DFT results

A Cd atom occupying a Tl lattice site in InTl in R-3m, rhombohedral (1 out of 16) was studied in LAK (remark: doubtful: it includes the strain energy of another functional's geometry), where its substitutional energy equals -0.06 eV.
Within GGA-PBE, a Pb atom occupying an Al lattice site in Al2YLaO6 in Imm2, orthorhombic (1 out of 8) is found to have a substitutional energy of 8.86 eV.
Within r²SCAN, Pb substituting for In (site 1 of 5) in In5AlAs6 in P3m1 (1 in 15) (remark: doubtful: it includes the strain energy of another functional's geometry) is found to have a substitutional energy of 1.47 eV.
Within rSCAN, an Al atom occupying a Si lattice site (site 1 of 2) in ordered Ge0.75Si0.25 in P3m1, trigonal (1 out of 8) (remark: doubtful: it includes the strain energy of another functional's geometry) is found to have a substitutional energy of 0.23 eV.
A C atom occupying a N lattice site (next to 3 Si) in ordered Sn1.5Si1.5N4 in P-6, hexagonal (1 out of 16) was studied in MACE-MPA-0 (machine-learned potential), where its substitutional energy equals 2.65 eV.
Within GGA-PBEsol, Pb substituting for Li in ilmenite-type LiNbO3 in R-3 (1 in 8) (remark: doubtful: it includes the strain energy of another functional's geometry) is found to have a substitutional energy of 4.17 eV.
Within GGA-PBE, an As atom occupying a Se lattice site in Y2CaTe2Se2 in P2/m, monoclinic (1 out of 8) (remark: doubtful: it includes the strain energy of another functional's geometry) is found to have a substitutional energy of 2.44 eV.
Within GGA-PBE, a Bi atom occupying a Mg lattice site in Hf2MgN3I in P4/mmm, tetragonal (1 out of 4) is found to have a substitutional energy of 6.48 eV.
A Sn atom occupying a Sb lattice site (site 1 of 2) in Ga3AsSb2 in P3m1, trigonal (biaxially strained by +3% in the (0001) plane ({111} in cubic notation), substituted fraction 1/8) was studied in r²SCAN (remark: doubtful: it includes the strain energy of another functional's geometry), where its substitutional energy equals 0.86 eV.
Within r²SCAN, a P atom occupying a C lattice site in Hf3CN2 in C2/m, monoclinic (1 out of 5) (remark: doubtful) is found to have a substitutional energy of 2.06 eV.
Within r²SCAN, an In atom occupying a Hg lattice site in potarite (HgPd) (1 out of 16) (remark: doubtful) is found to have a substitutional energy of -0.70 eV.
Within GGA-PBEsol, a S atom occupying an As lattice site (site 3 of 4) in Al5GaAs6 in Pmm2, orthorhombic (1 out of 24) (remark: doubtful) is found to have a substitutional energy of 0.02 eV.
Within MACE-MPA-0 (machine-learned potential), a Cl atom occupying a Br lattice site in a sheet of Y2C2IBr (1 out of 4) is found to have a substitutional energy of -0.42 eV.
A Hg atom occupying a Ga lattice site in ordered Sc0.75Ga0.25N in R-3m, rhombohedral (1 out of 4) was studied in DFT-LDA (remark: doubtful: it includes the strain energy of another functional's geometry), where its substitutional energy equals 4.49 eV.
Within PET-OMAD-S (machine-learned potential), an As atom occupying a S lattice site in Mo3WSTe7 in Pm, monoclinic (1 out of 4) (remark: doubtful: it includes the strain energy of another functional's geometry) is found to have a substitutional energy of 1.45 eV.
Within PBE+D3(BJ), a Hf atom occupying a Zr lattice site in MoZrS4 in Pmmn, orthorhombic (1 out of 4) is found to have a substitutional energy of 0.00 eV.
A Ga atom occupying a Sb lattice site in cuprostibite (dicopper antimonide) (1 out of 8) was studied in r²SCAN, where its substitutional energy equals 0.11 eV.
Within SevenNet-l3i5+D3(BJ) (machine-learned potential), a Te atom occupying an As lattice site (next to 4 Ga) in GaInPAs in R3m, rhombohedral (1 out of 8) is found to have a substitutional energy of 0.05 eV.
Within MACE-MPA-0 (machine-learned potential), an O atom occupying a N lattice site in wurtzite aluminum nitride in P63mc, hexagonal (biaxial ε∥ = +0.75% on (0001), doping level 1/18) is found to have a substitutional energy of -1.97 eV.
Within MACE-MPA-0 (machine-learned potential), an As atom occupying a Se lattice site (site 2 of 4) in ordered Hf0.75Zr0.25Se2 in P2/m, monoclinic (1 out of 16) (remark: doubtful: it includes the strain energy of another functional's geometry) is found to have a substitutional energy of 1.92 eV.
Within PBE+D3(BJ), an I atom occupying a Se lattice site (site 2 of 2) in Pd2Te2SeS in P3m1, trigonal (1 out of 6) is found to have a substitutional energy of 0.23 eV.
A P atom occupying a S lattice site (3-fold site) in a sheet of ordered Bi2S1.5Te1.5 (1 out of 6) was studied in MACE-MPA-0+D3(BJ) (machine-learned potential), where its substitutional energy equals 1.40 eV.
An In atom occupying a Mg lattice site in antifluorite magnesium germanide (1 out of 16) was studied in PET-OMat-S+D3(BJ) (machine-learned potential), where its substitutional energy equals 0.93 eV.
An O atom occupying a N lattice site in Al2Ga2NP3 in C2, monoclinic (1 out of 4) was studied in MACE-MPA-0+D3(BJ) (machine-learned potential), where its substitutional energy equals -2.30 eV.
A Sn atom occupying a Sb lattice site in Ga3As2Sb in P3m1, trigonal (1 out of 4) was studied in revPBE+D3(BJ) (remark: doubtful: it includes the strain energy of another functional's geometry), where its substitutional energy equals 0.48 eV.
Fe substituting for Co in HfCo2 in Fd-3m (1 in 16) was studied in r²SCAN (remark: doubtful: it includes the strain energy of another functional's geometry), where its substitutional energy equals 0.04 eV.
Within GGA-PBE, a P atom occupying a Se lattice site in a sheet of ordered AlSe0.5S0.5 (1 out of 9) is found to have a substitutional energy of 1.81 eV.
A Zr atom occupying a Nb lattice site in NbTaVC3 in P3m1, trigonal (1 out of 4) was studied in r²SCAN (remark: doubtful: the cells may differ in a second way, such as a distortion that only some of them made, so their differences needn't come from the stated change), where its substitutional energy equals -0.78 eV.
Cd substituting for V in VAl3O6 in R3 (1 in 4) was studied in revTPSS (remark: doubtful: it includes the strain energy of another functional's geometry), where its substitutional energy equals 2.42 eV.
An I atom occupying a S lattice site (site 2 of 2) in Cd5S2SeTe2 in Cm, monoclinic (1 out of 6) was studied in GGA-PBEsol, where its substitutional energy equals 0.69 eV.
Within GGA-PBE, a Li atom occupying a Ge lattice site in ordered Si0.75Ge0.25C in P-43m, cubic (1 out of 4) (remark: doubtful) is found to have a substitutional energy of 4.00 eV.
Within GGA-PBEsol, a Pd atom occupying a Ni lattice site (next to 4 Al and 10 Ni) in Al2Ni3 in P4/mmm, tetragonal (1 out of 24) is found to have a substitutional energy of -0.15 eV.